Simulation summary

compound	symmetry	case	method	remark	result
ordered AlSe0.5S0.5	-	2D form, in the Ga2SeS lattice	HSE06@PBE	doubtful	electron affinity (EA) 3.65 eV
GeSbTe3	P21/m	+0.75% shear strain between [010] and [100]	HSE06	-	calculated energy band gap 0.00 eV
monoclinic C16H12O2	P21	-	r2SCAN+D3(BJ)-ATM	doubtful	effective mass of electrons 4.57 m₀
trigonal Pt2Ni3Pb4	P3m1	at a pressure of 6 GPa	mBEEF	-	calculated energy band gap 0.00 eV
KRb3Li4Te4	I4mm	-1.5% biaxial strain in the (001) plane	r²SCAN	doubtful	orientationally averaged effective hole mass (harmonic average) 0.820 m₀
rhombohedral Ta7Mo	R-3m	-	EAM (force field)	without LO-TO splitting	ω_max(Γ) 181 1/cm
tetragonal In2NP	P4/nmm	at a pressure of 2 GPa	HSE06	-	D(E) averaged from about 0.2 eV below to about 0.2 eV above E_F 0.071 states/eV per atom
monoclinic ordered Cu2Zn0.5Hg0.5SnSe3Te	Cm	-	PET-OMAD-S (machine-learned potential)	-	E_form -0.26 eV atom⁻¹